Simulation summary

[BEEF-vdW] cubic TiCo₇Al₈ (space group Fd3̄m), two widely spaced dopants (remark: doubtful: it includes the strain energy of another functional's geometry): pair association energy (negative favors association) = 0.512 eV